* amorphous indium-gallium oxide (1:5 In:Ga), O atom (bonded to 2 Ga; 2.90 Å from the defect) at an O vacancy holding one H (charge -1; as H on metal; the missing O was bonded to 1 In and 2 Ga; nearest metals Ga at 1.4 Å, Ga at 1.6 Å, In at 2.4 Å, Ga at 2.9 Å and Ga at 3.4 Å): r2SCAN (remark: not checked against measurements; a learned potential made the glass; metals trap two of the electrons, and in HSE06 such forms are almost never as stable as charge +1; without the cell's charged background, about 0.2 eV higher per unit of positive charge; with the core hole its sign may differ) initial-state ΔBE(O 1s) vs. the O mean in the defect-free film -1.62 eV, O 1s BE shift (initial state only, same atom, defective minus pristine) -0.12 eV